Calculated properties

We ran r²SCAN on HSE06 geometries on La on Hf's site next to Ta on Hf's site in monoclinic HfO2 [P21/c] (charge -1, spin 1/2, about C1 symmetry, nucleus: Hf with 7 O at 2.06 to 2.26 Å, 3.41 Å from the atom with the most spin) (remark: hardly checked against measurements for such a metal; the isotropic part lacks core polarization) and found that its isotropic ¹⁷⁷Hf hyperfine coupling a is 7.42 MHz and its axial ¹⁷⁷Hf hyperfine coupling b (A∥ = a + 2b) is 0.39 MHz.
We ran HSE06 on r²SCAN geometries on a Ga atom (with a share of the trapped electrons; neighbours O at 1.89, 1.89 and 1.95 Å; nearest metal Ga at 2.64 Å; 1.67 Å from the defect) at an O vacancy (charge 0; the missing O was bonded to 3 Ga; nearest metals Ga at 1.6 Å, Ga at 1.7 Å, Ga at 2.4 Å, Zn at 3.0 Å and Zn at 3.4 Å) in a-GaZnO (Ga:Zn = 1:1) (remark: such values missed their lab check; a learned potential made the glass) and found that its quadrupole coupling C_Q of ⁷¹Ga is -17.0 MHz and its field-gradient asymmetry η is 0.57.